{"compound": "amorphous In-Ga-Zn oxide (In:Ga:Zn = 4:1:1)", "system": "Ga atom (bonded to 5 O at 1.84 to 2.03 Å), defect-free, quenched sample 6", "method": "LAK on r2SCAN geometries", "remark": "such values missed their lab check; a learned potential made the glass", "C_Q (e²qQ/h) of ⁷¹Ga [MHz]": -21.1}
{"compound": "reaction Ru(Me-amd)2(CO)2* + O* → Ru(CH3NC(CH3)NCH2)(Me-amd)(CO)2* + OH* on Ru(0001) precovered with 5.0 O per nm²", "system": "1.59 nm² cell, Me-amd: N,N'-dimethylacetamidinate", "method": "r2SCAN+rVV10//rev-vdW-DF2", "remark": "the same calculation in rev-vdW-DF2 missed its lab check on clean surfaces' barriers; the clean surface was searched harder than the layer; the clean surface's cell may differ in width", "ΔΔE_TS (covered − clean, each vs. gas phase) [eV]": 1.64}
{"compound": "thermal ALD of Rh on Rh(211) using Rh(hfac)(CO)2 followed by H2O", "system": "doses: 10 Pa for 2 s then 100 Pa for 10 s, with 5 s purges, hfac: hexafluoroacetylacetonate", "method": "a mean-field microkinetic model on r2SCAN+rVV10//rev-vdW-DF2 (worse than guessing on published processes)", "remark": "this model missed its lab check; every site acts as a step edge in the model; the precursor already loosens a ligand as it lands; the model has no sink for the precursor's carbon, so any that stays limits growth; the slab's lower magnetic state isn't used; no growth of Rh; that may be false, as this functional puts deposition too far uphill", "net Rh growth per cycle at 100 °C [atoms/nm²]": 0.084}
{"compound": "amorphous In-Ga-Zn-O (In:Ga:Zn = 5:1:6)", "system": "In atom (with a share of the trapped electrons; neighbours O at 2.10, 2.15, 2.18 and 2.58 Å; nearest metal Zn at 2.65 Å; 4.13 Å from the defect) at interstitial H (charge -1; as a hydroxyl; nearest metals Zn at 2.5 Å, Zn at 2.6 Å, Ga at 2.6 Å, Zn at 2.7 Å and Zn at 3.0 Å)", "method": "DFT-r2SCAN", "remark": "not checked against measurements; a learned potential made the glass; it may ionize in a larger cell; metals trap two of the electrons, and in HSE06 such forms are almost never as stable as charge +1; includes a lasting rearrangement of the glass; without the cell's charged background, about 0.2 eV higher per unit of positive charge; with the core hole its sign may differ", "In 1s BE shift (initial state only) vs. mean In BE of the defect-free film [eV]": 0.38, "initial-state indium 1s core-electron binding energy minus that of the same atom without the defect [eV]": 0.06}
{"compound": "alpha-quartz SiO2", "space_group": "P3221", "system": "Tc on Si's site, net spin 4 μB at charge -1 and 3 μB at charge -2", "method": "r2SCAN + one-dimensional multiphonon theory with HSE06 coupling", "remark": "the repulsion is overstated; depends on where the coupling is taken; such values missed their lab check badly, and real capture can be far faster", "direct non-radiative multiphonon capture cross-section for electrons at 300 K, defect initially in charge state -1 [cm²]": 1.3e-20}
{"compound": "near-interface Si vacancy at SiO2 on Si(001) (model 3)", "system": "2.1 Å into Si from interface 1, 4-fold Si-coordinated site", "method": "DFT-HSE06", "remark": "one site in one model; the defect moves or rebonds away from this site; includes a wider rearrangement of the stack; its rebonding leaves an atom further out short of a bond; this method missed its lab check", "ε(+1/0) − E_VBM, Si [eV]": 0.46, "trap level depth E_c − E_t for the +1/0 transition, relative to E_c of silicon [eV]": 0.66, "Fermi level above the amorphous SiO2 VBM at which charge states +1 and 0 have equal formation energy [eV]": 3.88, "separation between the amorphous SiO2 conduction-band edge and the +1/0 trap level, E_C − E_t [eV]": 3.59, "ε(0/-1) − E_VBM, Si [eV]": 0.73, "trap level depth E_c − E_t for the 0/-1 transition, relative to E_c of silicon [eV]": 0.39}
{"compound": "alpha-aluminum(III) oxide", "system": "complex formed by Al-site Ge and Al-site Hf (Ge_Al–Hf_Al), charge 0, atom: O with 2 Al at 1.78 to 1.79 Å and 1 Hf at 2.04 Å, 2.0 Å from the defect", "method": "DFT-r2SCAN", "ground-state q_Bader(O) [e]": -1.53, "change in O Bader charge relative to the perfect crystal [e]": 0.15}
{"compound": "cubic boron monoarsenide", "space_group": "F-43m", "system": "bromine at the arsenic position", "method": "DD-RSH-CAM", "shortest Br–B separation, defect charge +2 [angstrom]": 2.26, "off-centre displacement of the Br atom at charge +2 [angstrom]": 0.05, "shortest Br–B separation, defect charge +1 [angstrom]": 2.19, "off-centre displacement of the Br atom at charge +1 [angstrom]": 0.07}
{"compound": "beta-Si3N4", "space_group": "P63/m", "system": "Ta on Si's site", "method": "DFT-r2SCAN", "shortest Ta–N separation, defect charge +1 [angstrom]": 1.92, "off-centre displacement of the Ta atom at charge +1 [angstrom]": 0.13, "shortest Ta–N separation, defect charge 0 [angstrom]": 1.95, "off-centre displacement of the Ta atom at charge 0 [angstrom]": 0.25, "shortest Ta–N separation, defect charge -3 [angstrom]": 1.81, "off-centre displacement of the Ta atom at charge -3 [angstrom]": 0.80}
{"compound": "bixbyite diindium trioxide", "space_group": "Ia-3", "system": "In-site Be (Be_In), charge +1, spin 1, on the In site with 6 O at a mean 2.19 Å, about C1 symmetry, nucleus: In with 6 O at 2.14 to 2.32 Å, 2.14 Å from the atom with the most spin", "method": "DFT-HSE06", "remark": "a lower, rearranged state exists; the sign means little, as η is near 1", "indium-115 quadrupole coupling constant eQV_zz/h [MHz]": 55.1, "EFG asymmetry (V_xx − V_yy)/V_zz": 0.95}
{"compound": "CH2OH adsorbed on Mo(110) precovered with 1.1 PhMe per nm²", "system": "A = 1.75 nm²", "method": "r2SCAN+rVV10//rev-vdW-DF2", "remark": "the same calculation in rev-vdW-DF2 missed its lab check on clean surfaces; the clean surface's cell may differ in width", "adsorption energy difference from the bare surface (positive if weaker) [eV]": 0.25}
{"compound": "[Ge(HPO4)(OH)4]²⁻(aq) + H3PO4(aq) ⇌ [Ge(HPO4)(H2PO4)(OH)3(H2O)]²⁻(aq)", "system": "ligand, in any protonation state: phosphate", "method": "PBE0-D3(BJ)/SMD//B3LYP-D4 with 12 explicit outer waters", "remark": "not checked against measurements, and ωB97M-V/SMD's mean absolute error on binding constants is 2.5 log units", "log_10 K (25 °C)": 4.1}
{"compound": "monoclinic gallium sesquioxide", "system": "complex formed by Ga-site Be and an O vacancy (Be_Ga–V_O), charge 0, spin 1/2, on the Ga site with 4 O at a mean 1.84 Å and the O site with 3 Ga at a mean 1.91 Å, about Cs symmetry, nucleus: O with 3 Ga at 1.83 to 1.93 Å, 1.93 Å from the atom with the most spin, mean of 2 alike", "method": "DFT-HSE06", "remark": "this charge is never the stable one", "p-projected spin magnetization within the atom's PAW sphere [electrons]": 0.015}
{"compound": "amorphous Ga-Zn oxide (Ga:Zn = 1:1)", "system": "Ga atom (bonded to 4 O; 3.64 Å from the defect) at an O vacancy (charge 0; the missing O was bonded to 4 Zn; nearest metals Zn at 1.8 Å, Zn at 1.8 Å, Zn at 1.9 Å, Zn at 3.0 Å and Ga at 3.3 Å)", "method": "DFT-r2SCAN", "remark": "not checked against measurements; a learned potential made the glass; with the core hole its sign may differ", "Ga 1s BE shift (initial state only) vs. mean Ga BE of the defect-free film [eV]": -0.29, "initial-state gallium 1s core-electron binding energy minus that of the same atom without the defect [eV]": 0.00}
{"compound": "splitting of adsorbed Al(CH3CH(CH2)CH3)(CH2CHCH2) into surface-bound Al(CH3CH(CH2)CH3) and CH2CHCH2 fragments on the aluminum-terminated (10-11) face of Ni2Al3", "method": "RPBE//rev-vdW-DF2", "remark": "the saddle has no imaginary mode on a rigid slab; the barrier may be too low, as DFT didn't follow the whole path", "E_TS − E_IS, with the adsorbed reactant as initial state [eV]": 0.02}
{"compound": "Si–Si bond rupture in aqueous medium with OH⁻ as the etching species (silicon represented by the cluster SiH2(SiH3)–SiH3)", "system": "no additional explicit waters, 1 M etchant, associative pathway", "method": "LC-ωPBE-D3(BJ)/SMD//B3LYP-D4", "remark": "this method missed its lab check; no saddle was found, so a constrained structure stands in for it; with so few waters the separated reactants lie too high, so the etchant seems too reactive", "ΔG_TS2 (Si-Si breaking, T = 25 °C, relative to the free reactants) [kJ/mol]": 18.6}
{"compound": "InGaZnO4 in the amorphous phase", "system": "O atom (bonded to 2 In, 1 Ga and 1 Zn; 2.50 Å from the defect) at an O vacancy (charge +2; the missing O was bonded to 1 In, 1 Ga and 2 Zn; nearest metals Zn at 2.2 Å, Zn at 2.4 Å, Ga at 2.5 Å, In at 2.6 Å and Ga at 3.5 Å)", "method": "LAK on r2SCAN geometries", "remark": "such values missed their lab check; a learned potential made the glass", "oxygen-17 quadrupolar coupling C_Q [MHz]": 3.34}
{"compound": "HfZrO4", "space_group": "Pc", "system": "Ta on Hf's site, net spin 2 μB at charge -1 and 1 μB at charge -2", "method": "DFT-r2SCAN", "remark": "one charge is never the lowest (negative U); this method missed its lab check", "charge-state transition level (−/2−) referenced to the VBM [eV]": 4.44, "charge-state transition level (−/2−) under the CBM [eV]": 0.03}
{"compound": "gaseous Sb(NMe2)2", "system": "name: bis(dimethylamido)antimony", "method": "binary-encounter-Bethe (BEB) theory on G0W0 levels//ωB97X-D3(BJ)", "remark": "not checked against measurements", "total electron-impact ionization cross section at 8 eV [Å²]": 0.339, "total electron-impact ionization cross section at 10 eV [Å²]": 1.28, "total electron-impact ionization cross section at 12 eV [Å²]": 2.54, "total electron-impact ionization cross section at 15 eV [Å²]": 4.91, "total electron-impact ionization cross section at 20 eV [Å²]": 9.91, "total electron-impact ionization cross section at 30 eV [Å²]": 16.8}
{"compound": "tantalum diboride", "space_group": "P6/mmm", "system": "interstitial O diffusion", "method": "r2SCAN+rVV10 on rescaled r2SCAN geometries", "remark": "not checked against measurements; the real crystal is probably full of vacancies, unlike this ideal one; a lower path may have been missed", "migration energy E_m within the (001) plane excluding ZPE [eV]": 0.90, "ZPE-corrected (001) in-plane migration barrier (ZPE from r2SCAN) [eV]": 0.86}
{"compound": "amorphous In-Ga-Zn-O (In:Ga:Zn = 1:1:2)", "system": "Ga atom (bonded to 4 O; 3.07 Å from the defect) at an O vacancy with one H 2.1 Å away (charge -1; as H on metal; the missing O was bonded to 2 Ga and 1 Zn; the metals nearest to the vacant site are Ga at 1.4 Å, Ga at 1.4 Å, Zn at 2.1 Å, In at 3.1 Å and Zn at 3.1 Å)", "method": "DFT-r2SCAN", "remark": "not checked against measurements; a learned potential made the glass; metals trap two of the electrons, and in HSE06 such forms are almost never as stable as charge +1; without the cell's charged background, about 0.2 eV higher per unit of positive charge; with the core hole its sign may differ", "Ga 1s BE shift (initial state only) vs. mean Ga BE of the defect-free film [eV]": 0.09, "initial-state gallium 1s core-electron binding energy minus that of the same atom without the defect [eV]": 0.19}
{"compound": "vanadium aluminium carbide", "space_group": "P6_3/mmc", "system": "boron trapped by the aluminum vacancy, B with 6 V and 6 Al neighbors, incl. vacancy formation, μ_B from α-rhombohedral B, μ_Al from pure Al", "method": "PBEsol on rescaled r2SCAN geometries", "remark": "not checked against measurements", "heat of solution without zero-point correction [eV]": 2.10}
{"compound": "m-zirconium(IV) oxide", "system": "complex formed by O-site Cl and Zr-site Ga (Cl_O–Ga_Zr), -1 charge state, spin-1/2, at the O site with 3 Zr neighbors at an average distance of 2.09 Å, near-C1 symmetry", "method": "r2SCAN on HSE06 geometries", "remark": "this charge is never the stable one", "total spin population on the Cl atoms [electrons]": 0.01, "total spin population on the Ga atoms [electrons]": 0.00, "total spin population on the O atoms [electrons]": 0.29, "total spin population on the Zr atoms [electrons]": 0.70}
{"compound": "nickel monosilicide", "space_group": "Pnma", "system": "Ga–O complex, with Ga substituting for Si and O sitting off-center in the Ni vacancy,, MnP-type, 96-site supercell, pair separation 2.95 Å, lattice-site separation 2.26 Å, no common host neighbors, O coordinated by 3 Si", "method": "DFT-r2SCAN", "minimum O-Si distance [angstrom]": 1.74, "off-center displacement of O [angstrom]": 1.14}